Q: What does WC give for HfZr2TiSO7 (C2)?
A: The enthalpy of formation is -3.1 eV atom⁻¹.

Task: estimate the WC result for the (110) bcc tungsten surface (thickness t = 4.5 Å) (remark: doubtful: it includes the strain energy of another functional's geometry).
Answer: surface energy 3.3 J/m^2
In the lab, W (Im-3m) shows a mean surface energy of 2.9 J/m².

Task: estimate the GGA-PBE result for a neutral Hf vacancy (4-fold site) in Hf2SnSiO8 (I-4m2) (48-atom supercell).
Answer: average outward movement of the atoms coordinating the defect site -0.126 Å and maximum displacement of a host atom from its unrelaxed position 0.384 Å

Q: What does r2SCAN meta-GGA give for a neutral Ta-on-Mo antisite defect in tantalum tungsten molybdenum nitride TaWMoN3 (R3) (pure-element reservoirs, 24-atom supercell)?
A: The defect formation energy is -1.9 eV.